First-principles data

Calculations on a neutral selenium vacancy (next to 3 Ta) in trigonal TaWS2Se2 (space group P3m1) (supercell size: 24 atoms, reference: pure elements) with PET-MAD-S 1.6 (machine-learned potential) (remark: doubtful: it includes the strain energy of another functional's geometry) yield a ΔEf of 2.85 eV.